Task: estimate the HSE06 ΔSCF result for a Zr atom (bonded to 6 O at 2.13 to 2.74 Å; 1.7 Å from the defect's centre; 3.8 Å into the orthorhombic Hf0.5Zr0.5O2 from the interface) at an O vacancy (charge -2; 3.0 Å into the orthorhombic Hf0.5Zr0.5O2 from the interface) in a stack of Hf0.5Zr0.5O2 (orthorhombic, (100) orientation) on SiO2 (amorphous) (remark: atoms' shifts narrowly missed their lab check; one small model of the interface; the alloy is an ordered stand-in).
Answer: ΔBE (Zr 3d, same atom, with defect minus without) -2.64 eV